First-principles data

PBEsol gives interstitial F in a stack of monoclinic HfO<sub>2</sub>(010) between TiN(001) electrodes with 7.5 extra O per nm² (0.6 Å from the electrode's outer plane at interface 1, 9.4×10¹³ per cm²) (remark: one site in one model) a change in the electrode's Bader electron count caused by the defect of -0.87 and a QTAIM atomic charge of F of -0.77 e. B3LYP-D4/C-PCM with no outer waters predicts that the aqueous [FeCl<sub>5</sub>(H<sub>2</sub>O)]²⁻ ion (octahedral, sextet) has a max. harmonic vib. freq. of 3764 cm^-1. ωB97M(2)//PBE0-D3(BJ) predicts that the gas-phase reaction InMe2Et → InMe2 + Et (remark: not checked against measurements) has a bond dissociation enthalpy at 298 K of 248.1 kJ mol⁻¹. r²SCAN predicts that polar o-ZrO<sub>2</sub> co-doped with cation-site Y (3.12%) and anion-site F (1.56%) (stress-free, one quasi-random Zr31YO63F cell) (remark: not checked against measurements) has an average ion-clamped dielectric constant ε<sub>∞</sub> of 4.97. r²SCAN gives a defect pair of a nitrogen-on-oxygen substitution and an oxygen vacancy in hafnon (HfSiO<sub>4</sub>) (charge -1) a Bader partial charge q on one hafnium atom lying 1.7 Å from the defect center of 2.58 e, a Bader partial charge q on one hafnium atom lying 1.8 Å from the defect center of 2.59 e, a Bader partial charge q on one silicon atom lying 2.5 Å from the defect center of 1.88 e, an average net Bader charge of 4 oxygen atoms at a distance of 2.7 Å from the defect centre of -1.48 e, a Bader partial charge q on one silicon atom lying 2.8 Å from the defect center of 3.14 e and a Bader partial charge q on one oxygen atom lying 3.0 Å from the defect center of -1.50 e. CCSD(T)//ωB97X-D3(BJ) predicts that the dissociation of an isolated SnFI molecule into SnI and F⁻ upon capture of a free electron (remark: not checked against measurements) has a thermochemical threshold at 0 K of 1.63 eV. optB86b-vdW on r2SCAN geometries gives vacancy-mediated zinc diffusion in TiAl<sub>3</sub> [I4/mmm, tetragonal] (on Al's site, paired with a vacancy of Al) (remark: not checked against measurements; an upper bound; activation energies built on it missed their lab check) a migration barrier within the (001) plane of 0.94 eV, an upper-bound activation energy for migration in three dimensions of 1.35 eV and a maximum saddle-point energy of the dopant-moving jumps, with the lowest dopant–vacancy pair as zero of 0.94 eV. r²SCAN predicts that a defect pair of a fluorine interstitial defect and an oxygen interstitial defect in 4H-SiC (4H polytype, charge +1, on the C site with 4 Si at 1.88 to 1.90 Å, atom: F with 1 C at 1.46 Å and 1 Si at 1.92 Å, part of the defect) has a ground-state partial charge on fluorine from Bader analysis of -0.79 e. HSE06 on r2SCAN geometries predicts that an In atom (bonded to 6 O; 3.40 Å from the defect) at an O vacancy holding one H (charge -1; as H on metal; the missing O was bonded to 1 In and 2 Ga; nearest metals Zn at 1.7 Å, In at 1.8 Å, In at 2.3 Å, In at 2.4 Å and Ga at 3.5 Å) in a-InGaZnO (In:Ga:Zn = 4:1:1) (remark: such values missed their lab check, which had only other elements; a learned potential made the glass; metals trap two of the electrons, and in HSE06 such forms are almost never as stable as charge +1; the sign means little, as η is near 1) has a nuclear quadrupole interaction constant C_Q(¹¹⁵In) of 122 MHz. r²SCAN predicts that P at the Rh(111)/TaN(0001) coincidence interface with N-terminated WC-type TaN (one solute atom per 1.00 nm², matched at 16:13 surface cells, rotated by 13.9°, TaN strained by 1.5% and 1.5%) (remark: this method missed its lab check; an idealized interface, with no sites tried inside the TaN; the host has moments that may be an artifact; the fracture surfaces are metastable) has a Δ(2γ_int) per solute atom in the Rice-Wang model, solute on the TaN fracture surface (negative = embrittling) of 0.08 eV and a ΔW<sub>sep</sub>/A, solute on the TaN fracture surface of 0.01 J m⁻². optB88-vdW//rev-vdW-DF2 gives the reaction CH3NCH* + O* → CH3NC* + OH* on Cu(111) (remark: not checked against measurements) a reaction energy E<sub>rxn</sub>, non-interacting separate adsorbates of -0.46 eV. r2SCAN+rVV10 gives substitutional Mn on the W site with an adjacent H adatom in freestanding single-layer 2H-WS<sub>2</sub> (remark: a lower bound, as the guest's own compounds aren't counted; not checked against measurements) a formation energy when neutral (W-rich, with Mn from α-Mn and H from H2 gas) of 2.26 eV and a formation energy when neutral (S-rich, with Mn from α-Mn and H from H2 gas) of -0.29 eV. r2SCAN+rVV10 predicts that a free-standing (100) film of 8 cation layers cut from body-centred tetragonal (P42/mnm) AlN (indexed on a 5.3 × 5.3 × 3.1 Å cell, bare) (remark: not checked against measurements) has a specific surface energy (mean of both faces) of 1.9 J m⁻², an excess energy over wurtzite bulk (P63mc) of 318.5 meV per cation, an energy of the crystal that it was cut from relative to the bulk wurtzite (P63mc) phase of 71.5 meV per cation and an unsigned vacuum potential jump ΔV<sub>vac</sub> between opposite faces of 0.00 eV. r²SCAN predicts that Y on Ta's site in amorphous Ta36Si14N50 (mean over sites) (remark: a learned potential made the glass) has a net Bader charge of Y of 1.89 e, a V<sub>Bader</sub>(Y) of 12.1 Å^3, a magnetic moment on Y of 0.0 Bohr magnetons and a nearest-neighbour distance from Y of 2.26 angstrom. r2SCAN+rVV10 predicts that a free-standing (101) film of 8 cation layers cut from monoclinic (P21/c) HfO2 (bare) (remark: not checked against measurements) has an average metal–oxygen bond distance for surface O bonded to 2 cations of 1.98 angstrom, an average Bader charge of 2-fold coordinated surface O of -1.26 e, an average metal–oxygen bond distance for surface O bonded to 3 cations of 2.11 angstrom, an average Bader charge of 3-fold coordinated surface O of -1.32 e, an average metal–oxygen bond distance for surface O bonded to 4 cations of 2.18 angstrom and an average Bader charge of 4-fold coordinated surface O of -1.36 e. ωB97M-V//ωB97X-D3(BJ) gives Sb(CF<sub>3</sub>)Cl<sub>2</sub>⁺ → Sb(CF<sub>3</sub>)Cl⁺ + Cl (gas phase) (remark: not checked against measurements) a 0 K dissociation energy of 2.17 eV. r2SCAN-D4//ωB97X-D3(BJ) predicts that the gas-phase dissociative electron attachment e⁻ + GaMe2(NMe2) → GaMe2 + NMe2⁻ (remark: not checked against measurements) has a thermochemical threshold at 0 K of 2.78 eV. r²SCAN predicts that the interstitial Frank partial in InAs [F-43m, cubic] (Burgers vector 1/3⟨111⟩, line along ⟨110⟩, fault plane (111), lowest core structure found, dipole array with cores 22 Å apart) (remark: not checked against measurements) has a (ΔV/V<sub>bulk</sub>)_min of the atomic Voronoi cells at the In core of -9.2 % and a maximum change in atomic Voronoi volume relative to bulk at the In core of 9.6 %. optB88-vdW//rev-vdW-DF2 gives the reaction Ir(acac)3* + H* → Ir(acac)2* + Hacac* on Al/Ir-terminated IrAl(110) (Hacac: acetylacetone (enol), acac: acetylacetonate) (remark: this method puts whole depositions too far uphill) a reaction energy E<sub>rxn</sub>, non-interacting separate adsorbates of -1.67 eV. harmonic transition-state theory on optB88-vdW//rev-vdW-DF2 gives the elementary step CF* -> C* + F* on the Mo(110) surface (remark: the same calculation in rev-vdW-DF2 missed its lab check on barriers) a base-10 logarithm of the forward reaction rate constant in s⁻¹ at 200 °C of 6.5, a base-10 logarithm of the forward reaction rate constant in s⁻¹ at 300 °C of 7.7, a base-10 logarithm of the forward reaction rate constant in s⁻¹ at 400 °C of 8.4 and a base-10 logarithm of the per-site reverse rate constant in s⁻¹ at 300 °C and unit coverages of -5.7. r2SCAN+rVV10 predicts that Cu-for-N substitution in a suspended h-BN monolayer (remark: such values missed their lab check) has an E(+/2+) - E<sub>VBM</sub> of -1.22 eV, a (+2/+1) transition level referenced to vacuum of -7.26 eV, an E(0/+) - E<sub>VBM</sub> of 1.17 eV, a (+1/0) transition level referenced to vacuum of -4.88 eV, an E(-/0) - E<sub>VBM</sub> of 4.43 eV and a (0/-1) transition level referenced to vacuum of -1.61 eV. r²SCAN predicts that Ni substituting for Ru at the Σ5 (310)[001] symmetric tilt grain boundary in RuAl with the CsCl structure (substituting for Ru 2.5 Å from the boundary plane, one solute atom per 0.84 nm²) (remark: not checked against measurements) has an energy change on moving the solute from a substitutional site in bulk RuAl to the segregation site of 0.28 eV. r2SCAN+rVV10 predicts that a free-standing (112) film of 6 cation layers cut from anatase (I41/amd) TiO2 (with 2 H2O taken up on each face per 29 Å² cell) (remark: not checked against measurements) has a ⟨d<sub>bond</sub>⟩ in cation layer 1 from the surface (both faces averaged) of 1.919 angstrom, a ⟨d<sub>bond</sub>⟩ in cation layer 2 from the surface (both faces averaged) of 1.942 angstrom and a ⟨d<sub>bond</sub>⟩ in cation layer 3 from the surface (both faces averaged) of 1.945 angstrom. HSE06-D3(BJ)//r2SCAN+rVV10 predicts that the reaction Si-H* + AlMe2(OiPr) → Si-AlMe(OiPr)* + CH4 (ligand exchange on a hydrogen-ended surface) on silicon (111) surface with one Si–H bond per top-layer atom (1.15 nm² cell) (remark: its k-points omit Γ, so the gap may be too wide) has a calculated initial band gap E<sub>g</sub> of the thin slab with its surface states of 1.85 eV, an E<sub>HOMO</sub> (slab, vs. vacuum, before reaction) of -5.27 eV, an E<sub>LUMO</sub> of the slab vs. vacuum (before the step) of -3.42 eV, a calculated gap between the highest occupied and lowest unoccupied levels of the thin slab at the transition state (surface states included) of 1.85 eV, a calculated band gap of the thin slab after the reaction step (surface states included, any gas-phase product removed) of 1.85 eV and an E<sub>HOMO</sub> − E<sub>vac</sub> of the slab after the reaction step with any gaseous product removed of -4.83 eV. r2SCAN on r2SCAN+rVV10 geometries predicts that a C atom (in C2H5S; bonded to 3 H and C) of reacted EtSH (split into C2H5S (on Zn) and H (on O)) on hydroxyl-covered wurtzite-type ZnO(0001) bearing 5.6 bridge-bonded OH groups per square nanometer (coverage 0.92 per nm²) (remark: the slab has an unscreened polarization field; other products may be lower) has a Bader effective charge of carbon in the ground state of 0.05 e, a net Bader charge of the core-ionized carbon atom, core-hole charge included of -1.10 e and a change in adsorbate Bader electron population from the ground state to the core-hole state (overestimates electron transfer) of 0.15. r²SCAN gives Zn substituting for In at an IDB*-type inversion domain boundary on (10-10) in InN [P6<sub>3</sub>mc, hexagonal] (charge -1) a Q<sub>Bader</sub>(Zn), site nearest the fault plane of 1.12 e, a nearest-neighbor distance of Zn on the site nearest the fault plane of 2.051 angstrom, a zinc Bader net charge away from the fault (bulk-like site) of 1.12 e and a shortest bond length of Zn in the bulk-like region away from the fault of 2.076 angstrom. rev-vdW-DF2 gives the Langmuir–Hinshelwood step PtCl* + H* → Pt* + HCl* over Si-terminated PtSi(011) (b < a < c cell) (remark: this method puts whole depositions too far uphill) a reaction energy E<sub>rxn</sub>, non-interacting separate adsorbates of 1.59 eV. ωB97M-V//ωB97X-D3(BJ) gives the gas-phase dissociation CF2Cl → CF2 + Cl (remark: not checked against measurements) a bond cleavage energy at 0 K of 2.01 eV. B2GP-PLYP-D3(BJ)//ωB97X-D3(BJ) predicts that the gas-phase dissociative ionization e⁻ + GaMe2(AsH3) → GaMe2⁺ + AsH3 + 2 e⁻ (remark: not checked against measurements) has a thermochemical threshold at 0 K of 6.12 eV. scalar-relativistic r2SCAN gives an isolated neutral Cl–Re atom pair (lowest electronic state found) a gap from the lowest to the next electron configuration found with the atoms 1.2 Å apart of 0.74 eV, a gap from the lowest to the next electron configuration found with the atoms 1.3 Å apart of 0.20 eV, a gap from the lowest to the next electron configuration found with the atoms 1.4 Å apart of 0.03 eV, a gap from the lowest to the next electron configuration found with the atoms 1.5 Å apart of 0.02 eV, a gap from the lowest to the next electron configuration found with the atoms 1.6 Å apart of 0.40 eV and a gap from the lowest to the next electron configuration found with the atoms 1.8 Å apart of 0.87 eV. r2SCAN+rVV10 gives the ligand transfer F* + TiCl4 → Cl* + TiFCl3, which hands Cl to a top Sn atom (originally bonded to 6 F) on SnF<sub>4</sub>(001) slab (1.65 nm² cell) (remark: this method missed its lab check on barriers) a reaction barrier with respect to the adsorbed reactant of 0.30 eV, a ΔE<sub>TS</sub> (relative to the separated reactants) of -0.16 eV, an energy barrier of the back reaction from the adsorbed products of 0.95 eV and an overall barrier including desorption (largest rise from any state to a later one) of 0.60 eV. PBEsol predicts that B2 PdCu [Pm-3m, cubic] (remark: not checked against measurements) has an electron-phonon coupling parameter of 0.116, a transport lambda from the Eliashberg transport spectral function, 2∫α²_trF(ω)/ω dω of 0.168 and a logarithmic mean phonon energy, ω<sub>log</sub> of 13.3 meV.